First-principles data

Formula  Space group  Case  Theory  Remark  Result  experimental value
KSrCO3F  P-6m2, hexagonal  (11-20)-oriented surface, 5.2 Å film  r²SCAN  -  electron affinity 1.27 eV  -
AgGaTe2  I-42d, tetragonal  Pb substitutional on Ag (Pb_Ag), 1 in 8  PBE+D3  doubtful: the cell isn't fully relaxed  substitution energy 1.08 eV  -
TaMoS4  P-6m2, hexagonal  I substitutional on S (I_S) (next to 3 Ta), 1 in 16  PBE+D3(BJ)  -  lattice constant a 3.244 Å; lattice constant c 12.33 Å; mean distance from the doped site to its 3 nearest neighbours 2.811 Å; change in volume per atom 3.693 %  -
Si2CGe  P3m1, trigonal  neutral Ge vacancy defect (Vac_Ge) (site 2 of 3), 36-atom cell  AM05  -  density of states within about 0.4 eV of the Fermi level 0.213 states/eV per atom  -
delta-MoN  P63mc, hexagonal  -  GGA-PBEsol  -  lattice constant a 5.675 Å; lattice constant c 5.620 Å  a = 5.725, c = 5.608 Å (hexagonal, superstructure cell with doubled axes)
MgCdSSe  P3m1, trigonal  (11-20)-oriented surface, 10.4 Å film  RPBE+D3  -  ionization potential 5.86 eV  -
diamond-cubic Ge  Fd-3m  -  GGA-PBE  -  lattice constant a 5.762 Å; density 5.045 g/cm³; mean distance to the nearest neighbour 2.495 Å; mean distance from Ge to its 4 nearest neighbours 2.495 Å  a = 5.65 Å (single crystal, 300 K), density 5.3 g/cm³ (diamond, 300 K)
Li2Sr2CTe  Pmn21  (100) surface, 6.2 Å film  PBE+D3(BJ)  doubtful: it includes the strain energy of another functional's geometry  surface energy 0.69 J/m²  -
NbPt2  Immm, orthorhombic  (010)-oriented surface, 9.9 Å film  GGA-PBEsol  doubtful: it includes the strain energy of another functional's geometry  surface energy 3.24 J/m²  -
Ge5Si2C  P3m1  -  GGA-PBEsol  -  volume 19.2 Å³ per atom  -
HfO2  Pca21  (100) surface, 5.2 Å film  HSE06@PBE  -  calculated band gap 5.94 eV  bulk HfO2 (amorphous): band gap 5.7 eV (electron energy loss spectroscopy)
MgZn3O4  Pm-3m, cubic  -  GGA-PBE  -  elastic Debye temperature 548.2 K  -
B3NP2  Imm2, orthorhombic  (100)-oriented surface, 6.0 Å film  GGA-PBEsol  -  calculated band gap 0.84 eV  -
WMoSe4  P-6m2, hexagonal  Bi substitutional on W (Bi_W), under +2.4% of biaxial strain in the (0001) plane, 1 in 4  rev-vdW-DF2  -  substitution energy 4.75 eV  -
In2Al3As4Sb  Cm, monoclinic  -  HSE  -  calculated widest gap near the Fermi level 0.905 eV; calculated gap between filled and empty levels 0.905 eV  -
HfZrGe2O8  I-4, tetragonal  -  r2SCAN+rVV10  -  calculated widest gap near the Fermi level 4.479 eV; calculated gap between filled and empty levels 4.479 eV  -
SiTiN2  R-3m, rhombohedral  (11-20)-oriented surface, 6.9 Å film  GGA-PBE  -  surface energy 2.18 J/m²  -
VMoS2Se2  P-6m2, hexagonal  neutral Mo vacancy defect (Va_Mo), 24-atom cell  PBE+D3(BJ)  -  density of states within about 0.4 eV of the Fermi level 0.647 states/eV per atom; spin polarisation near the Fermi level 4.61 %; net spin moment of the cell 4.578 μB; largest spin moment on one atom 0.739 μB  -
Bi4Sb4S6Te3Se3  Pm, monoclinic  -  SevenNet-0+D3(BJ) (machine-learned potential)  -  highest zone-centre vibration of the computed cell 255.6 cm⁻¹; energy of mixing from Bi2Sb2S3Se3 and Bi2Sb2S3Te3 in the Cm structure 13.13 meV/atom  -
In5P4As  I-4m2, tetragonal  (100)-oriented surface, 8.5 Å film  DFT-LDA  doubtful: it includes the strain energy of another functional's geometry  surface energy 0.73 J/m²  -
TiSe2  -  Bi substitutional on Ti (Bi_Ti) in a sheet, 25% Bi  GFN1-xTB (tight binding)  -  density of states within about 0.4 eV of the Fermi level 1.103 states/eV per atom  -
Al5P3As2  -  (100) film, about 8 Å thick ({110} on the underlying cubic axes)  GGA-PBEsol  -  calculated band gap 1.28 eV  -
Mo2S3Se  R3m  V substituting for Mo (next to 6 S), 1 in 8  PBE+D3(BJ)  -  substitution energy -0.05 eV  -
AgCu5I6  Pm, monoclinic  -  DFT-LDA  -  formation energy -0.30 eV per atom  -
C15 NbCr2  Fd-3m, cubic  neutral Cr vacancy defect (Vac_Cr), 24-atom cell  GGA-PBE  doubtful  density of states within about 0.4 eV of the Fermi level 1.051 states/eV per atom  -
InGaSSe  R3m  sheet, 4 layers  PBE+D3(BJ)  doubtful  electron affinity 5.73 eV  -
calcite CaCO3  R-3c  neutral Li interstitial, 40-atom cell, from the pure elements  DFT-LDA  doubtful: it includes the strain energy of another functional's geometry  formation energy 0.78 eV  -
BeZnO2  I-42d, tetragonal  Au substitutional on Be (Au_Be), 1 in 8  PBE+U  -  net spin moment of the cell 1 μB; largest spin moment on one atom 0.334 μB  -
Mg3ZnO4  P3m1, trigonal  Ga substitutional on Zn (Ga_Zn), 1 in 4  r²SCAN  -  lattice constant a 3.249 Å; lattice constant c 10.44 Å; mean distance from the doped site to its 4 nearest neighbours 1.906 Å; change in volume per atom 0.935 %  -
Cs2PbSnBr4Cl2  I4/mmm, tetragonal  -  r²SCAN  -  formation energy -1.58 eV per atom  -
GaSe  -  As substitutional on Se (As_Se) in a sheet, 25% As  PBE+D3(BJ)  doubtful  work function 5.24 eV  -
CeHfO4  P4/mmm, tetragonal  -  GGA-PBEsol  -  highest zone-centre vibration of the computed cell 640.5 cm⁻¹  -